Computed values

Compound; Symmetry; System; Functional; Result
Rh2Pd3; R-3m; +1.6% uniaxial strain along [1-100]; DFT-PBEsol; volume per atom 14.2 Å³ per atom
Cs2SnCl3Br; I4mm; -; DFT-PBEsol; "elastic stiffness constant C33 32.31 GPa; elastic stiffness constant C44 3.71 GPa; polycrystalline Poisson's ratio ν (Hill average) 0.327; aggregate compressional wave velocity VP 2.752 km s⁻¹; speed of sound (shear waves, polycrystal) 1.397 km s⁻¹; Debye temperature from elastic wave velocities 139.0 K"
MnIr2Al3; P4/mmm; -1.2% biaxial strain in the (110) plane; DFT-PBEsol; magnetic moment 0.26 μ_B/atom
IrCu5; R32; -1.5% biaxial strain in the (10-10) plane; hybrid DFT (HSE06); "density of states N(E) averaged over approximately EF ± 0.2 eV 0.290 states/eV per atom; E_strain 4.026 meV atom⁻¹; avg. in-plane stress (+ = tension) -3.401 GPa"